First-principles data

compound	functional	mean bond length at the Zr site for 7-fold coordination [angstrom]
baddeleyite (ZrO2)	DFT-PBE	2.174